gaseous MoHF2⁻, quintet, anion of: difluorohydridomolybdenum by ωB97X-D3(BJ) -> Mo partial atomic charge (Hirshfeld) 0.16 e, H partial atomic charge (Hirshfeld) -0.23 e, Hirshfeld charge on each F atom -0.46 e, Mo Hirshfeld spin population 3.73, H Hirshfeld spin population 0.04, Hirshfeld spin population on each F atom 0.12
gas-phase dissociation Ga(NMe2) → Ga + NMe2 by r2SCAN-D4//ωB97X-D3(BJ) (remark: not checked against measurements) -> bond dissociation energy (BDE) at 0 K 2.98 eV
surface reaction HI* + O* → OH* + I* on the Mo(110) surface by RPBE//rev-vdW-DF2 -> E_act vs. separately adsorbed reactants 0.18 eV
Si, oxygen at an interstitial site adjacent to a substitutional tellurium dopant, charge 0, Cs symmetry, local vibrational mode: the 2nd highest of 2, mostly of atoms other than the defect's O by DFT-r2SCAN -> fractional contribution to the mode kinetic energy from a Si neighbour 1.63 Å away from the O of the defect 0.47, fractional contribution to the mode kinetic energy from a Si neighbour 1.60 Å away from the O of the defect 0.44, kinetic energy distribution (KED) fraction for the O atom in the defect 0.06
clean Ru(0001), reaction RuO4 → RuO3* + O* at a full inhibitor layer of (dimethylamino)trimethylsilane (bound by SiMe3(NMe2) → SiC5H14N* + ½ H2; 1.9 per nm²), A = 1.57 nm² per cell by optB88-vdW//r2SCAN+rVV10 (remark: not checked against measurements; its electronic state is in doubt; the inhibitors move aside, over an unknown barrier) -> ΔE_rxn (separated reactants → adsorbed products) -4.15 eV
ZnGaInO₄ [P2/m, monoclinic], lithium substitutional on zinc adjacent to a hafnium substitutional on indium, Ga and Zn ordered in rows, charge 0, on the In site with 6 O at 2.17 to 2.23 Å, atom: Hf with 7 O at 2.03 to 2.35 Å, part of the defect by PBEsol ΔSCF on r2SCAN geometries (remark: such values missed their lab check, which had only other elements; the frozen core may make Hf's shifts 10 to 20% too large) -> Hf 4f XPS chemical shift vs. Hf on the Ga site (q = +1) -0.08 eV
Cs5Cd2Tl11 [Amm2], r2SCAN structure, axes a < c < b by r2SCAN with spin–orbit coupling -> average Fermi velocity 4.25 ×10⁵ m/s
vacancy of Pd in free-standing monolayer PdSe2 (pentagonal) by DFT-HSE06 (remark: a hybrid suits the metal reservoir poorly; not checked against measurements) -> E^f[D^0] with fcc Pd as the Pd reservoir 2.98 eV, defect formation energy in the neutral charge state, Se-rich limit 1.67 eV, defect formation energy in the neutral charge state, Pd-rich limit 2.98 eV
OH-terminated amorphous SiO₂ (4.1 OH nm⁻²), band of the torsion of OH bonded to Si (one mode per cell) at the reacting site before the step O-H* + SiMe3(NMe2) → O-SiMe2(NMe2)* + CH4, in-plane cell area of 1.5 nm² by r2SCAN+rVV10 (remark: not checked against measurements; one small patch, and a learned potential made the glass; less sure, as it couples to atoms that were held) -> IIR per cell (E ⊥ surface) 22 km/mol
three-step thermal ALD of IrAl on the Al/Ir-terminated (110) surface of IrAl with Ir(acac)3, Al(CH₃)₃ and H₂ pulsed in that order, doses: 10 Pa for 2 s then 100 Pa for 10 s then 100 Pa for 10 s, with 5 s purges, acac: acetylacetonate by a mean-field microkinetic model on rev-vdW-DF2 (worse than guessing on published processes) (remark: this model missed its lab check; the model has no sink for the precursor's carbon, so any that stays limits growth; no growth of IrAl, with solid Al2O3 favoured; that may be false, as this functional puts deposition too far uphill; not yet steady) -> net GPC (Al, 200 °C) 0.00 atoms/nm², net GPC (Ir, 200 °C) 0.00 atoms/nm²
wurtzite AlN with Mg on 8.33% of the cation sites and Ti on 8.33% of the cation sites, (0001) film at 0% biaxial strain, one quasi-random Al40Mg4Ti4N48 cell, single domain by r2SCAN+rVV10 (remark: this method missed its lab check) -> clamped-film piezoelectric coefficient d33,f along the film normal 5.88 pm/V
4H-SiC [P6₃mc, hexagonal], lanthanum substitutional on carbon, substitutional site 2b, coordination number 4 with Si ligands, mean bond length at the site 1.88 Å by G0W0@r2SCAN + r2SCAN relaxation energies (remark: less sure for a partly filled d or f shell; a charge may not be stable; an unsure finite-size correction; the host's gap may be too narrow; not converged with the cell's size; not checked against measurements) -> trap level Et − Ev (5+/4+) 0.23 eV
polar orthorhombic HfO₂ containing Ce on 6.25% of the cation sites in a planar arrangement, adjacent cation planes normal to the b axis being filled in turn, stress-free Hf₃₀Ce₂O₆₄ supercell, uniform polarization switching with interchange of the polar and nonpolar layers by r2SCAN+rVV10 -> mean displacement of the anion sublattice relative to the cation sublattice 0.563 Å, effective charge of an anion over its travel -1.94 e
the transition state of the gas-phase ligand exchange Ir(acac)(CO)2 + Al(C2H5)3 → Ir(C2H5)(CO)2 + Al(C2H5)2(acac), singlet path; acac: acetylacetonate by ωB97X-D3(BJ) -> magnitude of the imaginary wavenumber 108 1/cm, Hirshfeld charge of the first reactant fragment 0.23 e
A15 CoV₃, geometry optimized at the r²SCAN level by DFT-r2SCAN -> resistivity–mean free path product, constant-λ approximation 13.9 ×10⁻¹⁶ Ω m²
m-ZrO₂, nitrogen at an interstitial site, charge +2, spin 1/2, about C1 symmetry, nucleus: Zr with 7 O at 2.03 to 2.28 Å, 2.96 Å from the atom with the most spin by DD-PBE0 on HSE06 geometries (remark: the isotropic part lacks core polarization) -> axial hyperfine parameter b of ⁹¹Zr (defined by A∥ = a + 2b) -1.95 MHz